monoclinic Hf₃Si₂GeN₈ [Cm, monoclinic], 10 GPa / GW (G₀W₀@PBEsol) / calculated minimum direct band gap 1.583 eV
Pb5CdSe6 [C2/m] / HSE06 / calculated minimum direct band gap 1.258 eV
orthorhombic MgAsP [C222, orthorhombic], shear strain of +0.75% between the [001] and [010] directions / DSH / calculated minimum direct band gap 1.810 eV / optical transition energy (median) 4.880 eV
Ba2Al2O5 [Immm] / GW (G₀W₀@PBEsol) / calculated minimum direct band gap 4.306 eV
SrB2PbO6 [R-3], -1.5% biaxial strain in the (0001) plane / HSE06 / calculated minimum direct band gap 4.535 eV / E(ε) − E(0) 3.827 meV per atom / mean in-plane normal stress in the tension-positive convention -3.127 GPa
wurtzite-stannite Cu2CdGeS4 [Pmn21], +1% biaxial strain in the (010) plane / N12 / calculated minimum direct band gap 0.731 eV [measured: unstrained Cu2CdGeS4 (orthorhombic, Pmn21): band gap = 2.05 eV]
RbNaMgCdBi2 [Pmm2] / HSE06 / calculated minimum direct band gap 0.189 eV
rhombohedral NbScPbBaO₆ [R3, rhombohedral] / revTPSS / calculated minimum direct band gap 2.887 eV